DFT results

GGA-PBEsol run on CoYBN in P4/nmm finished: electron–phonon coupling constant times mean square phonon energy = 227 meV², electron-phonon-coupling-weighted log-average phonon energy = 34.3 meV
r²SCAN, of the electrons alone, at long wavelengths run on gallium monochloride (GaCl) in Cmcm finished: double refraction = 0.286, real part of the refractive index = 2.569
r²SCAN run on K3(NO2)2I in Cm finished: volume per atom = 23.5 Å³ per atom
r²SCAN run on Ir₂ThGdH₄ in Amm2 (remark: the magnetic order is undecided) finished: largest site-resolved magnetic moment = 6.92 μB, spontaneous magnetization = 0.00 T, magnitude of the spin polarisation P at the Fermi energy = 0.0 %, energy gain of the FM state over the most stable alternative spin configuration = -2.3 meV per magnetic atom